## monoclinic Se1 Sn2 Te1 (No. 8)
r²SCAN+rVV10 results
directionally averaged hole effective mass (harmonic mean): 0.162 m0
median ħω of optical transitions: 2.484 eV

## trigonal Al2 Mg3 Pd4 (No. 164), on the lattice of Mg3Pd4Hg2
vdW-DF-cx results
remark: doubtful
density of electronic states g(E) within roughly 0.2 eV on either side of the Fermi level: 0.366 states/eV per atom

## orthorhombic P1 Pt3 Sr4 (No. 25)
PBEsol results
bulk elastic modulus: 50 GPa

## orthorhombic Mg1 O4 Sn1 Zn2 (No. 25)
WC results
remark: doubtful: it includes the strain energy of another functional's geometry
ΔH_f: -1.65 eV atom⁻¹

## orthorhombic In1 Ni2 Y2 (No. 71)
PBEsol results
volume: 19.3 A^3/atom

## rhombohedral C1 N1 V1 Zr1 (No. 160), +1% uniaxial strain along [0001], other dimensions held
LDA results
computed E_g: 0.00 eV

## tetragonal Au2 Si2 U1 (No. 139)
r2SCAN results
remark: doubtful: it includes the strain energy of another functional's geometry
ΔH_f: -0.38 eV atom⁻¹

## monoclinic As2 Ga3 In1 N2 (No. 6)
r²SCAN-L results
density of electronic states g(E) within roughly 0.2 eV on either side of the Fermi level: 0.075 states/eV per atom